Computed values

Crystal; Space group; Method; Result
Sc5As4S; Immm; DFT-r2SCAN; "unscreened plasma energy of free electrons 3.51 eV; least unscreened plasma energy over polarisations 3.41 eV; lowest plasmon 0.89 eV; width of clear window above plasmon 0.00 eV; sunlight absorbed by an opaque piece 60 %; daylight through a 10 nm film 35 %"
barium palladium protactinium oxide Ba2PdPaO6; P4/mmm; DFT-r2SCAN; states at the Fermi level 0.078 per eV per atom
La-Y-Rh compound La2YRh2; P4/mbm; DFT-r2SCAN; "states at the Fermi level per eV per atom of its element (La 5d) 0.86; states at the Fermi level per eV per atom of its element (La 4f) 0.10; states at the Fermi level per eV per atom of its element (Y 4d) 1.07; states at the Fermi level per eV per atom of its element (Rh 4d) 0.32"
Sc4PI5; C2/m; r2SCAN+rVV10; resistivity times mean free path along worst axis 433 ×10⁻¹⁶ Ω m²
ScHfIrGa; P4mm; DFT-r2SCAN; "plasma frequency 4.35 eV; rms Fermi velocity 5.19 ×10⁵ m/s; resistivity times mean free path 14.0 ×10⁻¹⁶ Ω m²; lowest plasma frequency 3.99 eV; highest plasma frequency 4.52 eV; resistivity times mean free path along best axis 13.1 ×10⁻¹⁶ Ω m²"
cesium potassium chromium oxide Cs3KCr2O8; P-3m1; DFT-r2SCAN; "hole mass (in the ab plane) 12 m_e; hole mass (along c) 4.5 m_e"
LiHgSCl; R3m; r2SCAN with spin–orbit coupling; "valence spin splitting 21 meV; valence spin splitting coefficient α 0.72 eV Å; conduction spin splitting 5 meV; conduction spin splitting coefficient α 0.51 eV Å"
silver palladium platinum fluoride AgPdPtF6; P4_2nm; DFT-r2SCAN; mean electron effective mass 1.60 m_e
C14H26N4O10; P-1; r2SCAN+rVV10; "mean Bader basin volume (C) 8.0 Å³; mean Bader basin volume (H) 3.8 Å³; mean Bader basin volume (O) 17.0 Å³; mean Bader basin volume (N) 12.6 Å³"
Cu-Ag-Zn compound CuAgZn5; P4/mmm; DFT-r2SCAN; "nearest neighbours (Cu–Zn) 2.44 Å; nearest neighbours (Zn–Zn) 2.67 Å; nearest neighbours (Ag–Zn) 2.72 Å"
strontium palladium indium silicide SrPd2InSi; P4/nmm; DFT-r2SCAN; resistivity times mean free path along worst axis 19.2 ×10⁻¹⁶ Ω m²
potassium silver chromium chloride KAg2CrCl6; R3; r2SCAN+U+rVV10; "mean Bader charge (K) 0.86 e; mean Bader charge (Ag) 0.63 e; mean Bader charge (Cr) 1.67 e; mean Bader charge (Cl) -0.63 e"
Mg-Pt-Al compound MgPt2Al; Fm-3m; DFT-r2SCAN; "interband ε2 (3 eV) 7.7; interband ε2 (5 eV) 4.5"
potassium silver zinc chloride KAgZnCl5; C2/c; r2SCAN+rVV10; "mean Bader charge (K) 0.87 e; mean Bader charge (Ag) 0.87 e; mean Bader charge (Zn) 1.18 e; mean Bader charge (Cl) -0.58 e"
Ca-Ir-Ga compound Ca2Ir3Ga; R-3m; DFT-r2SCAN; "interband ε2 (0.5 eV) 71; interband ε2 (0.75 eV) 54; interband ε2 (1 eV) 43; interband ε2 (1.25 eV) 44; interband ε2 (1.5 eV) 32; interband ε2 (2 eV) 22"
DyIrIn; P-62m; DFT-r2SCAN; "colour CIELAB (L*) 74; colour CIELAB (a*) 4; colour CIELAB (b*) -4; colour CIELAB (C*) 6"
Co2(TeO3)Cl2; P2_1/m; DFT-HSE06; calculated band gap 4.12 eV
V4Fe4Ir5; I4/m; DFT-r2SCAN; formation energy -0.31 eV/atom
LiC2O2; C2/m; DFT-r2SCAN; "elastic constant (C44) 12.0 GPa; elastic constant (C55) 27.6 GPa; elastic constant (C66) 15.1 GPa; elastic constant (C15) 43.9 GPa; elastic constant (C25) 4.0 GPa; elastic constant (C35) 6.0 GPa"
Mg-Pd-Cu compound Mg2Pd3Cu2; C2/m; DFT-r2SCAN; resistivity times mean free path along worst axis 10.9 ×10⁻¹⁶ Ω m²
yttrium iron neptunium oxide Y2FeNpO8; Cmmm; DFT-HSE06; "sizes of the largest moments within atomic spheres (Fe) 3.93 μB; sizes of the largest moments within atomic spheres (O) 0.14 μB"
C3H6F3O3SSe2; P-1; r2SCAN+rVV10 shifted to the HSE06 gap; "calculated onset above band gap 0.00 eV; onset of direct absorption at 10 per μm 2.10 eV; efficiency of an ideal solar cell 0.5 μm thick by direct absorption 24.3 %"
LaIrPdGa2; P4/nmm; DFT-r2SCAN; "mean Bader charge (La) 1.64 e; mean Bader charge (Ir) -1.52 e; mean Bader charge (Pd) -0.76 e; mean Bader charge (Ga) 0.32 e"
nickel palladium silicide Ni12Pd2Si7; P-6; DFT-r2SCAN; mean interband ε2 from 800 to 2500 nm 26
Sc5SbTe5; C2/m; r2SCAN+rVV10; "permittivity at 633 nm (ε1) 9.0; permittivity at 633 nm (ε2) 7.1"
manganese cobalt aluminum boride MnCoAlB2; Amm2; DFT-r2SCAN; states at the Fermi level 0.46 per eV per atom
Sr2IrIn8; P4/mmm; DFT-r2SCAN; states at the Fermi level 0.40 per eV per atom
SnSe2; Ibam; r2SCAN+rVV10; "hole mass (along a) 0.75 m_e; hole mass (along b) 1.1 m_e; hole mass (along c) 1.6 m_e"
SrNbO3; Pnma; DFT-r2SCAN; "width of hyperbolic range 0.00 eV; mean interband ε2 from 800 to 2500 nm 0.31"
Sc-Rh-Ag compound Sc2RhAg; P4/mmm; DFT-r2SCAN; "interband ε2 (0.5 eV) 39; interband ε2 (0.75 eV) 27; interband ε2 (1 eV) 15; interband ε2 (1.25 eV) 11; interband ε2 (1.5 eV) 10; interband ε2 (2 eV) 7.5"
palladium gold arsenide Pd2AuAs; Cmcm; DFT-r2SCAN; "states at the Fermi level per eV per atom of its element (Pd 4d) 0.20; states at the Fermi level per eV per atom of its element (Au 5d) 0.062; states at the Fermi level per eV per atom of its element (As 4s) 0.056; states at the Fermi level per eV per atom of its element (As 4p) 0.34"
Sc4As2SeS; P2/m; DFT-r2SCAN; "unscreened plasma energy of free electrons 4.67 eV; least unscreened plasma energy over polarisations 4.55 eV; lowest plasmon 1.42 eV; width of clear window above plasmon 0.00 eV; sunlight absorbed by an opaque piece 57 %; daylight through a 10 nm film 53 %"